Computed values

PET-OMAD-S+D3(BJ) (machine-learned potential) gives Ga1 S1 Se1 Tl1 [P-6m2] (+2% uniaxial strain along [1-100]) an energy relative to the unstrained cell of 2.085 meV/atom and a uniaxial stress, positive in tension of 1.334 GPa.
PBE+D3(BJ) gives Al2NP [R3m] (+1% uniaxial strain along [11-20], other dimensions held) an energy relative to the unstrained cell of 0.798 meV/atom and a uniaxial stress, positive in tension of 1.851 GPa.
CHGNet 0.3.0 (machine-learned potential) predicts that Al1 Cr4 Cu1 S8 [F-43m] (+0.75% biaxial strain in the (001) plane) has an energy relative to the unstrained cell of 0.447 meV/atom and a mean in-plane stress, positive in tension of 0.539 GPa.
PBE+D3(BJ) predicts that In2 S1 Se1 [R3m] (-0.75% uniaxial strain along [0001]) has an energy relative to the unstrained cell of 0.162 meV/atom and a uniaxial stress, positive in tension of -0.241 GPa.